Computed values

## Mg4CuGa (C2/c)
r²SCAN results
density of states within about 0.4 eV of the Fermi energy: 0.366 states/eV per atom

## Ta2N (P-31m, No. 162), tantalum-site tungsten (W_Ta), 1 in every 18 substituted
PBEsol results
density of states within about 0.4 eV of the Fermi energy: 0.405 states/eV per atom

## Ba2Pt3PdGa4 (C222)
HSE12 results
density of states within about 0.4 eV of the Fermi energy: 0.412 states/eV per atom

## La2PdSi3 (P6/mmm, No. 191), silicon-site arsenic (As_Si), 1 in every 12 substituted
HSE06 results
density of states within about 0.4 eV of the Fermi energy: 0.329 states/eV per atom

## Pd4In3Al (P4/mmm, No. 123), indium-site magnesium (Mg_In) (next to 1 Al, 5 In and 8 Pd), 1 in every 12 substituted
r²SCAN results
density of states within about 0.4 eV of the Fermi energy: 0.295 states/eV per atom

## V3Ni4Si4 (Immm, No. 71), neutral nickel monovacancy (v_Ni), 33-site supercell
HSE06 results
density of states within about 0.4 eV of the Fermi energy: 0.502 states/eV per atom

## Ta7NbN4 (P3m1, No. 156), nitrogen-site oxygen (O_N) (site 4 of 4), 1 in every 16 substituted
PBEsol results
density of states within about 0.4 eV of the Fermi energy: 0.412 states/eV per atom

## YFeC (P42/mmc), Mn substituting for Fe, 1 in 8
HSE06 results
density of states within about 0.4 eV of the Fermi energy: 0.269 states/eV per atom
near-E_F spin polarization: -0.63 %
net spin magnetic moment per cell: 23.75 Bohr magnetons
largest local magnetic moment (spin contribution): 3.625 Bohr magnetons